First-principles data

A (100) slab of lautite (CuAsS) (22.3 Å slab) was studied in PBE+D3 (remark: doubtful), where its density of states N(E) averaged over approximately EF ± 0.2 eV equals 0.061 states/eV per atom. Within PBE, a (100) slab of IrTiO4 [No. 65] (6.4 Å slab) is found to have a density of states N(E) averaged over approximately EF ± 0.2 eV of 0.500 states/eV per atom. Within RPBE, a (100) film of Ti2Mo3 (about 13 Å thick ({211} on the underlying cubic axes), with Nb for the outermost Ti) (remark: doubtful) is found to have a density of states N(E) averaged over approximately EF ± 0.2 eV of 0.815 states/eV per atom. Within LDA, a (010) thin film of ReTi (around 9 Å thick, {110} surface in the parent cubic setting) is found to have a density of states N(E) averaged over approximately EF ± 0.2 eV of 1.201 states/eV per atom. Within optB88-vdW, a (001) thin film of Pt2GeSi (about 7 Å thick, orientation given in the ordered crystal's axes, with lead in place of the outermost germanium) is found to have a density of states N(E) averaged over approximately EF ± 0.2 eV of 0.396 states/eV per atom. Within PBEsol, the (101) surface of gamma-TiCu [P4/nmm] (8.3 Å film) is found to have a density of states N(E) averaged over approximately EF ± 0.2 eV of 1.046 states/eV per atom. Within r2SCAN, a (11-20) slab of NbAlN2 [No. 166] (8.7 Å slab) is found to have a density of states N(E) averaged over approximately EF ± 0.2 eV of 0.151 states/eV per atom. Within LDA, NiTiSi4 [No. 166] is found to have a density of states N(E) averaged over approximately EF ± 0.2 eV of 0.364 states/eV per atom.